Calculated properties

Task: estimate the AM05 result for Zn5SSe2Te2 [R3m, #160].
Answer: average electron effective mass 0.11 mₑ

Q: What does DFT-PBEsol give for a rhodium-for-vanadium substitution in VTa2O6 [P42/mnm, #136] (1/4 substitution) (remark: not the ground state; doubtful: the moment doesn't fit the electron count, so bands are partly filled on this k-mesh)?
A: The total spin moment ms of the cell is 9.331 μB and the largest atomic spin magnetic moment is 2.132 μB.

Task: estimate the DFT-PBE result for the (010) surface of In2GaAlP4 [Cm] (8.0 Å film).
Answer: ionisation energy 5.4 eV

Q: What does DFT-PBEsol give for a (11-20)-oriented surface of NbScC2 [R-3m, #166] (film 4.8 angstroms in thickness)?
A: The DOS within ~0.2 eV of EF is 0.490 states/eV per atom.

Q: What does DFT-PBEsol give for Sb4Se3Te3 [C2/m]?
A: The Hill-averaged shear modulus GH is 20.98 GPa and the polycrystalline Young's modulus (Hill) is 52.08 GPa.

Task: estimate the PBE+D3(BJ) result for V substituting for Nb in NbWSe3Te [P3m1] (1 in 4).
Answer: DOS within ~0.4 eV of EF 0.388 states/eV per atom, electron spin polarization in an energy window around EF -14.86 %, total spin moment ms of the cell 3.188 μB and largest atomic spin magnetic moment 1.121 μB

Task: estimate the PW91 result for AuPt [P4/mmm, #123].
Answer: computed energy gap 0.0 eV
When Au0.5Pt0.5 (alloy) is measured, the band gap is 0 eV (metallic, no gap).

Q: What does PET-OMat-S (machine-learned potential) give for the (010) surface of Si2GeN4 [P21/m] (6.0 Å film)?
A: The E_surf is 2.3 J/m².

Task: estimate the rev-vdW-DF2 result for a sheet of PbSnO2 [P4mm] (4 layers).
Answer: nearest-neighbor distance averaged over all atoms 2.273 Å, distance between the outermost atomic planes 17.50 Å and mean interlayer d-spacing 5.038 Å

Task: estimate the DFT-PBE result for BeGeAsP [Pm, #6].
Answer: a 6.541 Å, b 3.781 Å, c-axis length 6.558 Å, ρ 4.077 g/cm3, nearest-neighbor distance averaged over all atoms 2.265 Å and average bond length from Ge to its 4 closest atoms 2.420 Å

Q: What does DFT-PBEsol give for an aluminum-for-germanium substitution (site 1 of 3) in ordered Sn0.25Ge0.75C [Pm, #6] (1/12 substitution)?
A: The computed gap between the highest occupied and lowest unoccupied levels is 0.000 eV.

Q: What does DFT-r2SCAN give for a (110)-oriented surface of SnSrP [P4/nmm, #129] (film 9.2 angstroms in thickness)?
A: The nearest-neighbor distance averaged over all atoms is 2.649 Å, the separation of the film's two opposite outermost atomic planes is 6.272 Å and the shortest interatomic distance is 2.440 Å.

Task: estimate the DFT-PBE result for the (100) surface of rutile VO2 [P42/mnm] (13.7 Å film).
Answer: WF 5.8 eV
In the lab, VO2 (P21/c) shows a work function of 4.81 eV.

Q: What does DFT-PBE give for AlAs?
A: The a is 5.736 Å, the ρ is 3.587 g/cm3, the nearest-neighbor distance averaged over all atoms is 2.484 Å and the shortest interatomic distance is 2.484 Å.
As measured, it has a = 5.66 Å (298 K) and a density of 3.7 g/cm³ (zincblende, 298 K).

Task: estimate the HSE06+D3(BJ) result for a (110)-oriented surface of 3C-SiC (hydrogen-terminated film, 12.3 Å thick).
Answer: computed minimum direct energy gap 2.756 eV
In the lab, bulk SiC (cubic, F-43m) shows a smallest direct gap of 6.0 eV (300 K).

Task: estimate the DFT-PBEsol result for the (111) surface of NiAg3 [Pm-3m] (9.2 Å film) (remark: doubtful).
Answer: DOS within ~0.2 eV of EF 0.644 states/eV per atom